Computed values

In2Al2As2PSb (Cm) by HSE06 => mixing enthalpy with respect to Cm In$_{2}$Al$_{2}$P$_{3}$Sb and Cm In$_{2}$Al$_{2}$As$_{3}$Sb 1.450 meV per atom